DFT results

Li2MnBr4 [Cmmm, No. 65], substitutional Cl on the Br site (Cl_Br) (5-fold site), sublattice concentration 1/16
functional: r2SCAN
net spin magnetisation per cell: 20 μ_B
largest single-site spin moment (m_max): 4.608 μ_B

scheelite ZrGeO4, substitutional Sc on the Ge site (Sc_Ge), sublattice concentration 1/8
functional: PBE0
net spin magnetisation per cell: 1 μ_B

Cs2RhF4Cl2 [I4/mmm, No. 139], neutral Cl interstitial (Cl_i), 36-atom supercell
functional: MS1
net spin magnetisation per cell: 3 μ_B
largest single-site spin moment (m_max): 0.739 μ_B

Cd2SnBr6 [C2/m, No. 12], neutral Br vacancy (V_Br) (next to 1 Cd and 2 Sn), 36-atom supercell
functional: LDA
net spin magnetisation per cell: 1 μ_B
largest single-site spin moment (m_max): 0.293 μ_B

HfFe4Pt [F-43m, No. 216], neutral Hf vacancy (V_Hf), 24-atom supercell
functional: LDA
remark: doubtful
net spin magnetisation per cell: 33.85 μ_B

MgZn3SeTe3 [R3m], As substituting for Se, 1 in 4
functional: PBEsol
remark: doubtful
net spin magnetisation per cell: 0.400 μ_B
largest single-site spin moment (m_max): 0.046 μ_B

ilmenite-type LiNbO3 [R-3, No. 148], substitutional Ru on the Nb site (Ru_Nb), sublattice concentration 1/8
functional: r²SCAN+D3(BJ)-ATM
net spin magnetisation per cell: 3 μ_B
largest single-site spin moment (m_max): 1.659 μ_B

La2HfZrO7 [Imma], neutral La vacancy (site 2 of 2), 44-atom cell
functional: PBEsol
remark: doubtful: the moment doesn't fit the electron count, so bands are partly filled on this k-mesh
net spin magnetisation per cell: 2.873 μ_B
largest single-site spin moment (m_max): 0.209 μ_B